When LaPd3Ni2 in P6/mmm is calculated with r²SCAN, the bulk modulus is 145 GPa.
When FeMn3Co4 in #229 is calculated with MEAM (force field), the bulk modulus is 188 GPa.
We ran SOGGA on Mg2ZnAl in Amm2 and found that its bulk modulus is 57 GPa.
We ran r²SCAN on CrRh6Pt in P4/mmm and found that its bulk modulus is 250 GPa.
We ran r²SCAN on La2Au6Al in P-3m1 and found that its bulk modulus is 98 GPa.
We ran SevenNet-l3i5 (machine-learned potential) on Al5Ni3PtIr in #99 and found that its bulk modulus is 169 GPa.
When Ag3Cu in #221 is calculated with PET-OMat-S (machine-learned potential), the bulk modulus is 95 GPa.
When PbNbTiHf in #99 is calculated with HSE12, the bulk modulus is 129 GPa.
We ran PBEsol on CaYCo2Si in Imm2 and found that its bulk modulus is 85 GPa.
When WNi2 in C2/m is calculated with PET-OMat-S (machine-learned potential), the bulk modulus is 239 GPa.
When TiBaO3 in #221 (lattice parameters set to BaTaO3 values) is calculated with PET-MAD-S 1.6 (machine-learned potential), the bulk modulus is 130 GPa. Measurements on unstrained TiBaO3 (cubic perovskite, Pm-3m) find a bulk modulus of 200 GPa.
We ran PET-MAD-S 1.6 (machine-learned potential) on MoHf2Cd in #123 and found that its bulk modulus is 117 GPa.
When Bi2CaO4 in #227 is calculated with PBEsol, the bulk modulus is 105 GPa.
We ran PET-MAD-S 1.6 (machine-learned potential) on ZnHg4S2Se3 in Imm2 and found that its bulk modulus is 52 GPa.
We ran HSE06 on ZrRhAl in P-62m and found that its bulk modulus is 162 GPa.
We ran PBEsol on Au3NbSeTe3 in R3m and found that its bulk modulus is 33 GPa.
We ran PET-OMat-S (machine-learned potential) on Mo2P3 in C2/m and found that its bulk modulus is 78 GPa.
We ran PBEsol on AlZn2 in #71 and found that its bulk modulus is 86 GPa.
We ran MEAM (force field) on Fe4Mn3 in #139 and found that its bulk modulus is 151 GPa.
We ran SevenNet-0 (machine-learned potential) on Al4Nb3 in #71 (remark: doubtful: it relaxed to a cell whose proportions differ from the given one's by over 8%) and found that its bulk modulus is 125 GPa.
We ran PET-OMat-S (machine-learned potential) on RhC6N6H3 in #162 and found that its bulk modulus is 50 GPa.
When NO2 in #2 (at 4.5 gigapascals) is calculated with r2SCAN+D3(BJ), the bulk modulus is 39 GPa. In the lab, NO2 (ionic nitrosonium nitrate, orthorhombic, Pna21) shows a bulk modulus of 45.2 GPa (298 K, Birch-Murnaghan fit, extrapolated to zero pressure, X-ray diffraction compression).
When AlCo5 in #123 is calculated with r²SCAN (remark: doubtful: the cell is unstable against strain in DFT), the bulk modulus is 188 GPa.
We ran PBEsol on Ag2Ba in #65 and found that its bulk modulus is 39 GPa.
We ran r²SCAN on Ga2Hf3 in #127 (lattice parameters set to Hf3Si2 values) and found that its bulk modulus is 165 GPa.
We ran r²SCAN on Ni2Cu5Co in #139 and found that its bulk modulus is 176 GPa.
When Cs2NaTa3O9 in P-3m1 is calculated with PBEsol, the bulk modulus is 197 GPa.
We ran PBEsol on Al2Si2O7 in #14 and found that its bulk modulus is 139 GPa.
We ran HSE06 on InScCu2O4 in #166 and found that its bulk modulus is 143 GPa.
When HfSi5N8 in #216 is calculated with SevenNet-0+D3(BJ) (machine-learned potential), the bulk modulus is 318 GPa.
When AuRu4Ta in #216 (lattice parameters set to TaFe4Au values) is calculated with PBEsol, the bulk modulus is 598 GPa.
When GaHgIr2 in #225 is calculated with r²SCAN, the bulk modulus is 218 GPa.